DFT results

ordered LaMg₀.₂Zn₀.₈ in P4/mmm
functional: DFT (r2SCAN)
bulk modulus B_0: 45 GPa